Calculated properties

The aluminum-tantalum pair (Al_Hf–Ta_Hf) in ferroelectric orthorhombic HfO2 was studied in r²SCAN, where its pair binding energy (energy released on pairing) for (Al_Hf-Ta_Hf)^• formed from Al_Hf^× + Ta_Hf^• equals 0.26 eV, its pair binding energy (energy released on pairing) for (Al_Hf-Ta_Hf)^× formed from Al_Hf′ + Ta_Hf^• equals 0.39 eV, its pair binding energy (energy released on pairing) for (Al_Hf-Ta_Hf)′ formed from Al_Hf′ + Ta_Hf^× equals 0.08 eV and its pair binding energy (energy released on pairing) for (Al_Hf-Ta_Hf)′′ formed from Al_Hf′ + Ta_Hf′ equals -0.10 eV.